r2SCAN predicts that the S-doped Mo Σ3(111) grain boundary (interstitial site 1) has an average segregation energy per defect of -2.58 eV, a grain boundary formation energy of -0.33 J m⁻² and a grain boundary expansion of 0.936 angstrom.
PET-MAD (a learned potential) gives the Ru (10-13) grain boundary with substitutional C at the loose site an average segregation energy per defect of 1.66 eV, a grain boundary formation energy of 1.82 J m⁻² and a grain boundary expansion of 0.936 angstrom.
r2SCAN predicts that the Ru (10-14) grain boundary with substitutional S at the loose site has an average segregation energy per defect of -1.51 eV, a grain boundary formation energy of 0.96 J m⁻² and a grain boundary expansion of 0.854 angstrom.
r2SCAN (VASP, on a learned potential's structure, cutoff ev: 450, mesh ang: 32, semicore: True) gives the Ru (11-22) GB + O interstitial (site #3) an average segregation energy per defect of -0.31 eV.